Calculations on TmH2 in Fm-3m with r²SCAN yield an rms vibrational amplitude of thulium along a single axis at T = 0 K of 0.031 Å and an rms vibrational amplitude of hydrogen along a single axis at T = 0 K of 0.126 Å. Calculations on Fe2TiO4 in C2/c, No. 15 with r2SCAN+U yield an rms vibrational amplitude of iron along a single axis at T = 0 K of 0.045 Å, an rms vibrational amplitude of titanium along a single axis at T = 0 K of 0.042 Å and an rms vibrational amplitude of oxygen along a single axis at T = 0 K of 0.055 Å. Calculations on Mg2MnO4 in Cmmm with r2SCAN+U yield an rms vibrational amplitude of magnesium along a single axis at T = 0 K of 0.049 Å, an rms vibrational amplitude of manganese along a single axis at T = 0 K of 0.034 Å and an rms vibrational amplitude of oxygen along a single axis at T = 0 K of 0.050 Å. With r²SCAN, we obtain for orthorhombic CaZrO3 in Pnma, No. 62 an rms vibrational amplitude of calcium along a single axis at T = 0 K of 0.049 Å, an rms vibrational amplitude of zirconium along a single axis at T = 0 K of 0.032 Å and an rms vibrational amplitude of oxygen along a single axis at T = 0 K of 0.058 Å.